Calculated properties

Crystal	Symmetry	System	experiment	Method	Remark	Result
Ba4Sr2Gd2Co4O15	Cc	-	-	r2SCAN+U	the magnetic order is undecided	net magnetic moment 0.22 μB/atom
tetragonal ordered AlAs₀.₅P₀.₅	P-4m2	-	-	the study of doping limits (r2SCAN+rVV10, against HSE06's band edges)	-	n-type doping limit below the conduction-band bottom -1.00 eV; p-type doping limit above the valence-band top -0.25 eV; lower doping limit -1.00 eV
orthorhombic LaCoAl₄	Pmma	-	-	r2SCAN	-	net magnetic moment 0.00 μB/atom
triclinic CsPr(CO₃)₂	P-1	-	-	r2SCAN+rVV10	-	density 4.45 g/cm³; energy above competing phases -46 meV/atom
monoclinic Mg₅Al₇O₁₆	P2/m	-	-	r2SCAN+rVV10	-	density 3.51 g/cm³; energy above competing phases 58 meV/atom; cohesive energy 6.05 eV/atom; states at Fermi level 0.22 per eV per atom
orthorhombic Y₂IrSi	Amm2	-	-	r2SCAN	-	shear modulus 32 GPa; Young's modulus 86 GPa
B1 zirconium nitride	-	compare: structure	formation enthalpy = -87 kcal/mol, or -1.89 eV/atom (298 K)	BEEF-vdW	-	formation energy in BEEF-vdW -1.664 eV per atom; spread of the formation energy over BEEF-vdW's ensemble 0.237 eV per atom; spread of the energy above the lower structure in its try's report 10 meV per atom; share of the ensemble in which it lies below the lower structure in its try's report 19 %
monoclinic La₄N₂Se₃	C2/c	V_La[0] defect, La-rich	-	r2SCAN+rVV10	-	formation energy 8.15 eV
Hg4Te2SeS	I-4	-	-	r2SCAN+rVV10	-	net magnetic moment 0.00 μB/atom
orthorhombic TmPt₃Si₂(101) slab	Imma	-	-	r2SCAN	-	work function 4.45 eV
tetragonal SrRu₂Ge₂(001) slab	I4/mmm	-	-	r2SCAN	-	surface energy 1.02 J/m2
cubic PuGe₃	Pm-3m	-	density = 10.07 g/cm³ (AuCu3 type, X-ray)	r2SCAN	-	density 9.94 g/cm³; energy above competing phases 16 meV/atom; cohesive energy 4.11 eV/atom; states at Fermi level 0.79 per eV per atom